Formula; Symmetry; System; Method; Remark; Result
Ti2In2O7; C2/m, #12; sulfur dopant on an oxygen site (2-fold site), site fraction 1/21; DSH; -; "calculated maximum bandgap in the neighbourhood of the Fermi energy 4.496 eV; calculated E_LUMO − E_HOMO 4.496 eV"
PbGe2Br6; R-3m, #166; neutral interstitial lithium, 36-atom supercell; HLE16; doubtful; "net μ_spin per cell 0.247 μ_B; maximum local spin moment 0.029 μ_B"